LAK on r2SCAN geometries gives an O atom (bonded to 2 Ga and 2 Zn; to 2 Ga and 1 Zn without the defect; 2.20 Å from the defect) at an O vacancy (charge 0; the missing O was bonded to 2 Ga and 1 Zn; nearest metals Zn at 1.4 Å, Ga at 1.6 Å, Ga at 2.6 Å, Ga at 3.2 Å and Zn at 3.5 Å) in amorphous InGaZnO4 generated with a cooling rate of 3 K/ps (remark: such values missed their lab check; a learned potential made the glass; the sign means little, as η is near 1) a ¹⁷O QCC (C_Q) of 2.05 MHz.